First-principles data

* α-cristobalite SiO$_2$(101) surface with 4.9 single silanol groups per nm², band of the C-H stretch of CH bonded to two C and Ru (the lower in wavenumber of 2 such; 3 modes per cell) at the reacting site after the step Ru(chd)(CO)3 → Ru(chd)(CO)2* + CO (chd = 1,3-cyclohexadiene), cell area 1.6 nm²: r2SCAN+rVV10 (remark: such values missed their lab check in r2SCAN+rVV10; the product may have lower forms) intensity-weighted band center in the harmonic approximation 3121 cm-1, anharmonic frequency (Morse estimate) 2991 cm-1, harmonic wavenumber after deuteration (H → D) 2301 cm-1